Formula; Space group; Case; Method; Remark; Result
bare α-Al2O3(0001); -; "band of the rock of CH3 bonded to Si (the 3rd highest in wavenumber of 3 such; one mode per cell) at the reacting site after the step SiMe3(NMe2) → SiMe3* + NMe2*, 1.4 nm² cell"; rev-vdW-DF2; "such values missed their lab check in r2SCAN+rVV10; other bonds also changed, which the equation doesn't show; the product may have lower forms"; harmonic frequency 715 cm⁻¹
low-cristobalite SiO2(101) (single-silanol coverage: 4.9 nm⁻²); -; "band of the bend of OH bonded to Si (mixed with the Si-O stretch of OH bonded to Si; motion of the slab's own bonds; 3 modes per cell) at the reacting site after the step O-SiMe3* + AlMe3 → O-AlMe2* + SiMe4 (earlier: SiMe3(NMe2) binds at O-H and loses NMe2 as HNMe2), slab model with a cell area of 1.6 nm²"; DFT-PBEsol; "such values missed their lab check in r2SCAN+rVV10; the product may have lower forms"; intensity-weighted ⟨ν̃_harm⟩ 879 cm⁻¹
Cl:Si(001)-2×1; -; "band of the symmetric Si-Cl stretch of Cl bonded to Si (mixed with the Ge-Si stretch of Si bonded to three Cl and Ge; one mode per cell) at the reacting site after the step SiCl2(g) + Cl* → SiCl3* (at a surface Ge atom next to Si), slab model with a cell area of 2.4 nm²"; DFT-PBEsol; the product may have lower forms; harmonic frequency 498 cm⁻¹
a-InGaZnO4 (6.9 OH/nm²); -; "band of the bend of OH bonded to Ga and In (mixed with the bend of OH bonded to two Zn; the lower in wavenumber of 2 such; one mode per cell) at the reacting site before the step O-H* + HfCl4 → O-HfCl3* + HCl, slab model with a cell area of 1.2 nm²"; rev-vdW-DF2; "such values missed their lab check in r2SCAN+rVV10; one small patch, and a learned potential made the glass"; harmonic frequency 797 cm⁻¹
HZO; Pc; complex formed by the hydrogen interstitial and tantalum on the hafnium site (H_{i}–Ta_{Hf}), polar orthorhombic phase, Hf and Zr in alternate (001) planes, charge -1, C1 symmetry, local vibrational mode: the 3rd highest of 3; DFT-r2SCAN; -; harmonic vibrational frequency 1005 cm⁻¹
argutite (germanium dioxide); -; complex formed by the hydrogen interstitial and nitrogen on the oxygen site (H_{i}–N_{O}), charge 0, Cs symmetry, local vibrational mode: the highest of 3, mainly a stretch of N-H; RPBE at r2SCAN's lattice; -; harmonic vibrational frequency 3327 cm⁻¹
o-hafnium oxide; Pca21; complex formed by nitrogen on the oxygen site and magnesium on the hafnium site (NO–MgHf), charge +3, at a 3-fold site of O, C1 symmetry, local vibrational mode: the 2nd highest of 3, an asymmetric O-N-O stretch; HSE06 at r2SCAN's lattice; its lab check passed, but had no case like this; harmonic vibrational frequency 1381 cm⁻¹
pristine Mo(110); -; "band of the C-C stretch of CH bonded to two C and Co (mixed with the bend of CH bonded to two C and Co; the higher in wavenumber of 2 such; 2 modes per cell) at the reacting site after the step CoCp(CO)2 → Co(C5H5)(CO)* + CO*, slab model with a cell area of 1.1 nm²"; DFT-PBEsol; "such values missed their lab check in r2SCAN+rVV10; the product may have lower forms"; intensity-weighted ⟨ν̃_harm⟩ 1334 cm⁻¹